Calculated properties

We ran GGA-PBE on BaSe3 (#113) and found that its mass density is 5.33 g/cm³, its formation energy ΔEcp relative to the most competing phases is 2 meV per atom and its cohesive energy is 3.50 eV atom⁻¹. Experiment gives it a density of 5.52 g/cm³ (BaS3 type, X-ray powder diffraction). We ran r²SCAN on Zr2BeB3 (#51) (spin-restricted) and found that its mass density is 5.63 g/cm³, its cohesive energy is 6.46 eV atom⁻¹ and its electronic density of states at the Fermi level N(EF) is 0.21 per eV per atom.